Compound  Space group  System  Method  Potential energy relative to the perfect crystal at 27.06 fs [eV]  Potential energy relative to the perfect crystal at 39.56 fs [eV]  Potential energy relative to the perfect crystal at 58.59 fs [eV]  Potential energy relative to the perfect crystal at 86.89 fs [eV]  Potential energy relative to the perfect crystal at 132.47 fs [eV]  Potential energy relative to the perfect crystal at 195.63 fs [eV]
GaN  P63mc  recoiling N atom, wurtzite structure, bonded to 4 Ga, 192-atom cell at 0 K, kicked along [-1 0.57 0.43 0.55], 33° from pointing at a bonded neighbour, on a line that passes 1.1 Å from the Ga atom 1.6 Å ahead, one trajectory after a recoil of 17.2 eV  r²SCAN molecular dynamics  12.39  13.79  13.26  13.08  12.79  11.94